sinoite (Si2N2O), C–N complex (C_{N}–N_{O}), charge -1, spin 1/2, about C1 symmetry by PBEsol on HSE06 geometries => summed spin population Σρ(C) 0.65 electrons, summed spin population Σρ(N) 0.23 electrons, summed spin population Σρ(O) 0.05 electrons, summed spin population Σρ(Si) 0.07 electrons
bare RuO2(110), ordered monolayer of the carboxylic acid C9H18O2 (R-COOH → RCOO* + H*, R = octyl, H* on a surface anion), 5.1 molecules per nm², 2 per cell by r²SCAN+rVV10 on rev-vdW-DF2 geometries (remark: not checked against measurements; r2SCAN+rVV10's magnetism here may be an artefact) => substrate workfunction (WF) before SAM deposition 5.61 eV
m-ZrO2, Ga–Sc complex (Ga_{Zr}–Sc_{Zr}), charge -1, spin 1/2, about C1 symmetry, nucleus: Sc with 7 O at 2.06 to 2.29 Å, part of the defect, 2.29 Å from the atom with the most spin by PBEsol on HSE06 geometries (remark: this charge is never the stable one) => integrated spin magnetization in the atom's Voronoi volume -0.009 electrons
amorphous gallium zinc oxide with an atomic Ga:Zn ratio of 1:1, O atom (bonded to 1 Ga and 2 Zn at 1.82 to 1.93 Å), defect-free, quenched sample 6 by HSE06 on r²SCAN geometries (remark: such values missed their lab check; a learned potential made the glass) => oxygen-17 quadrupolar coupling C_Q 5.16 MHz
α-cristobalite SiO2(101) surface with 4.9 single silanol groups per nm², band of the Hf-Cl stretch of Cl bonded to Hf (2 modes per cell) at the reacting site after the step O-HfCl3* + H2Se → O-HfCl2(SeH)* + HCl (earlier: HfCl4 binds at O-H and loses Cl as HCl), 1.6 nm² cell by DFT (PBEsol) (remark: such values missed their lab check in r2SCAN+rVV10; the product may have lower forms; less sure, as it couples to atoms that were held) => intensity-weighted mean harmonic frequency 352 1/cm
β-Si3N4 in No. 176, vacancy–H complex (V_{N}–H_{i}), on the N site with 3 Si neighbours at a mean 1.74 Å, net spin 0 μB at charge -2 and 1 μB at charge -3 by DD-r²SCAN + one-dimensional multiphonon theory with HSE06 coupling (remark: the repulsion is overstated; such values missed their lab check badly, and real capture can be far faster) => electron capture cross section by direct multiphonon emission at room temperature for the defect in charge state -2 8.6e-21 cm²
pristine AlN(10-10), F atom (in BF2; bonded to B, and to Al of the surface) of reacted BF3 (split into BF2 (on Al and N) and F (on Al)), coverage 1.08 per nm² by HSE06 ΔSCF on r²SCAN+rVV10 geometries (remark: its lab check passed, but had no case like this; other products may be lower) => EB(F 1s) (adsorbate-free surface E_vac = 0, calibrated to one experimental line) 693.21 eV
pristine TiN(100), Si atom (in C4H12NSi; bonded to 2 H and N, and to N of the surface) of the adsorbed product of the step SiH2(NEt2)2 → SiH2(NEt2)* + NEt2*, coverage 0.86 per nm² by PBEsol ΔSCF on r²SCAN+rVV10 geometries (remark: not checked against measurements; the program warned about the relaxation's electronic state; the product may have lower forms; the hole is probably overscreened in this small cell) => core-level Si 2p3/2 binding-energy shift (relative to Si bonded to 2 H and 2 N in gaseous SiH2(NEt2)2, after adding the adsorbate-free surface's work function) -1.32 eV
amorphous In-Ga oxide (In:Ga = 1:5), O atom (of a hydroxyl; neighbours Ga at 1.99 Å (which has 5 O), Ga at 2.18 Å (6 O), In at 2.25 Å (6 O); H at 0.967 Å; 0.97 Å from the defect) at interstitial H (charge -1; as a hydroxyl; nearest metals Ga at 2.4 Å, Ga at 2.7 Å, In at 2.7 Å, Ga at 2.8 Å and In at 3.2 Å) by HSE06 ΔSCF on r²SCAN geometries (remark: a learned potential made the glass; it may ionize in a larger cell; metals trap two of the electrons, and in HSE06 such forms are almost never as stable as charge +1; without the cell's charged background, about 0.2 eV higher per unit of positive charge) => O 1s XPS binding energy shift vs. the mean over O atoms in the defect-free film 1.59 eV
third intermediate in the aqueous cleavage of the Si-N bond of SiF3-NHSiH3 (a cluster model of silicon nitride) by acid hydrolysis with H3O⁺, 6 further explicit waters, etchant at 1 mol/L, associative path; at this point: adduct by ωB97M-V/SMD//B3LYP-D4 => Wiberg bond index (WBI) for the Si-N bond to the departing group 0.46, net atomic charge of the silicon centre from intrinsic atomic orbitals 2.00 e, charge of the departing N atom in the intrinsic atomic orbital basis -0.95 e, WBI(Si–O, new bond) 0.74
GaN(10-10) with all outermost Ga and N atoms singly capped by F and H respectively, etch step *Ga + *NH + HF(g) + HF(g) → *Ga-F + *NH-H + HF(g) (HF splitting its H-F bond over Ga and NH, with a second HF as the proton's relay), 0.99 nm² cell by HSE06-D3(BJ)//r²SCAN+rVV10 (remark: the saddle covers only a later part of the step) => theoretical electronic gap of the thin slab model at the TS geometry, counting surface states 3.84 eV
ZrSiO4 in No. 141, Na dopant on a Zr site (Na_{Zr}), with the pure elements as reservoirs by hybrid DFT (HSE06) (remark: a hybrid suits this metal reservoir poorly; not checked against measurements) => formation energy for EF in the middle of the band gap 8.45 eV, energetically most favorable charge state, Fermi level halfway between VBM and CBM -3 e, defect formation energy of the +1 charge state for EF at the valence band edge 13.03 eV, defect formation energy of the -1 charge state for EF at the valence band edge 15.05 eV, defect formation energy of the -3 charge state for EF at the valence band edge 18.14 eV